compound & case & method & Cd IAO atomic charge [e] & partial charge of the coordinated H$_3$SiO$_4$ group in the intrinsic atomic orbital basis [e] & mean q$_{IAO}$ per H₂O ligand [e] & hydroxo ligand charge q(OH) from IAO population analysis [e] & charge of the most positive hydrogen atom in the intrinsic atomic orbital basis [e] \\
\hline
neutral complex [Cd(H$_3$SiO$_4$)(OH)(H$_2$O)$_4$] in water & distorted octahedral, singlet, ligand bound by 1 O, protonated at O ×3; ligand, in any protonation state: silicate & ωB97M-V/SMD//B3LYP-D4 with no outer waters & 1.57 & -0.92 & 0.02 & -0.73 & 0.431 \\